{"compound": "monoclinic HfO2", "space_group": "P21/c", "system": "Rh on Hf's site, in its lowest form at each charge", "method": "HSE06", "remark": "not checked against measurements", "change in formation energy at a hydrostatic volume change of -1.5% (charge -1, Fermi level at the valence band top) [meV]": 7, "change in formation energy at a hydrostatic volume change of +1.5% (charge -1, Fermi level at the valence band top) [meV]": 16, "change in formation energy at -2% biaxial strain in the (001) plane (charge -1, Fermi level at the valence band top) [meV]": -66, "change in formation energy at +2% biaxial strain in the (001) plane (charge -1, Fermi level at the valence band top) [meV]": 75, "change in formation energy at -1% strain under uniaxial stress along [100] (charge -1, Fermi level at the valence band top) [meV]": 43, "change in formation energy at +1% strain under uniaxial stress along [100] (charge -1, Fermi level at the valence band top) [meV]": -40}
{"compound": "Ir(111) with a quarter monolayer of O adsorbed at fcc hollows in a (2×2) pattern", "system": "C atom (in C10H10Co2O4; bonded to H, C and Co, and to Ir of the surface) of reacted dicobalt hexacarbonyl tert-butylacetylene (split into C10H10Co2O4 (on Ir), CO (on Ir and O) and CO2 (with O from the slab, with no bond to the surface)), at a coverage of 0.98/nm²", "method": "PBEsol ΔSCF on r2SCAN+rVV10 geometries", "remark": "its lab check passed, but had no case like this; other products may be lower", "core-level C 1s binding energy (from the Fermi level, calibrated to one measured line) [eV]": 283.29}
{"compound": "wurtzite ZnO", "system": "vacancy on the Zn sublattice paired with a H interstitial, charge 0, spin 1/2, about C1 symmetry, nucleus: O with 3 Zn at 1.90 to 1.91 Å, 3.46 Å from the atom with the most spin, mean of 2 alike", "method": "DD-PBE0 on HSE06 geometries", "isotropic ¹⁷O hyperfine coupling a [MHz]": -3.14, "axial ¹⁷O hyperfine coupling b (A∥ = a + 2b) [MHz]": -3.67, "quadrupole coupling eQVzz/h of ¹⁷O [MHz]": 2.87, "net spin on the atom (in its Voronoi cell) [electrons]": 0.021}
{"compound": "gaseous Rh(CO)3(NO)", "system": "name: tricarbonyl(nitrosyl)rhodium", "method": "ωB97X-D3(BJ)", "Hirshfeld charge on the Rh atom [e]": 0.20, "Hirshfeld charge on each carbonyl ligand [e]": -0.04, "Hirshfeld charge on the nitrosyl ligand [e]": -0.08}